Simulation summary

[LAK + Landauer transport] Σ13 (320)[001] symmetric tilt grain boundary in rock-salt TiC (remark: the same calculation in r2SCAN missed its lab check on pure metals' clean boundaries): specific resistance = 6.84 fΩ m², mean electron reflection probability = 68.9 %, Landauer conductance per area = 0.1007 ×10¹⁵ S/m²
[PBEsol + Landauer transport] (20-23)[1-210] symmetric tilt grain boundary in AlB2-type TiB2 (remark: the same calculation in r2SCAN missed its lab check on pure metals' clean boundaries): specific resistance = 4.85 fΩ m², mean electron reflection probability = 60.5 %, Landauer conductance per area = 0.1248 ×10¹⁵ S/m²
[PBEsol + Landauer transport] the hcp Ti(0001) / fcc Ir(111) junction, listed from the bottom up, matched at 13:16 surface cells, strained by up to 1.4%, each crystal's close-packed rows turned from the last one's by 14° (remark: the same calculation in r2SCAN missed its lab check; an idealized interface; may not be converged): specific resistance = 2.19 fΩ m², mean electron reflection probability (incident from the lower Ti) = 53.8 %, mean electron reflection probability (incident from the upper Ir) = 83.8 %, Landauer conductance per area = 0.3137 ×10¹⁵ S/m²
[LAK + Landauer transport] Si substituting for Ti at the asymmetric 82° grain boundary (-1 3 -2)/(-1 0 1) in C54 TiSi2, lowest arrangement found, 4.97 antisite atoms per nm², with a the shortest axis and c the longest (remark: the same calculation in r2SCAN missed its lab check on pure metals' clean boundaries): specific resistance = 2.51 fΩ m², mean electron reflection probability (incident from the (-1 3 -2) grain) = 61.3 %, mean electron reflection probability (incident from the (-1 0 1) grain) = 62.1 %, Landauer conductance per area = 0.2456 ×10¹⁵ S/m²